First-principles data

Calculations on Bi2 Ca1 F12 (P$\bar{1}$) with r2SCAN+rVV10 yield a mean on site force constant (Ca) of 143 N/m, a mean on site force constant (Bi) of 651 N/m and a mean on site force constant (F) of 131 N/m. With DFT (r2SCAN), we obtain for O4 Ta1 Tb1 (P2/c) (T/K = 300) a lattice thermal conductivity within one 100 nm grain (a) of 5.3 W/(m K), a lattice thermal conductivity within one 100 nm grain (b) of 3.8 W/(m K) and a lattice thermal conductivity within one 100 nm grain (c) of 5.5 W/(m K). Calculations on B1 Bi1 O4 Sr1 (P2$_1$/c) with DFT (r2SCAN) yield an electronic permittivity of 3.81, an ionic permittivity of 11.7, a refractive index of 1.95, a birefringence of 0.122, a reflectance below the gap of 0.104 and an electronic polarisability of 11.6 Å³ per formula unit. Calculations on Au2 Ga2 Sr1 (P4/nmm) with DFT (r2SCAN) yield a resistivity at 300 K (a) of 23 μΩ cm and a resistivity at 300 K (c) of 55 μΩ cm.